DFT results

α-quartz silicon(IV) oxide, under +4.5% shear between [11̄00] and [0001] by DFT-HSE06 -> mean distance to the nearest neighbour 1.608 Å, shortest distance from O to its first shell of neighbours 1.602 Å, longest distance from O to its first shell of neighbours 1.617 Å
HgTl2PbBr4 (space group C2/m), -2.25% biaxial strain in the (010) plane, other dimensions held by DFT-r2SCAN -> mean distance to the nearest neighbour 3.102 Å, shortest distance from Tl to its first shell of neighbours 3.194 Å, longest distance from Tl to its first shell of neighbours 3.441 Å
C₃CrSiTa (space group #156), constrained to the TaMoSiC₃ lattice by DFT-r2SCAN -> mean distance to the nearest neighbour 1.978 Å, mean distance from the Cr site to its 4 nearest neighbours 2.014 Å
B₄MoNbTi₂ (space group #38), constrained to the NbW₂MoB₄ lattice by DFT-r2SCAN -> mean distance to the nearest neighbour 2.090 Å, mean distance from the Ti site to its 7 nearest neighbours 2.378 Å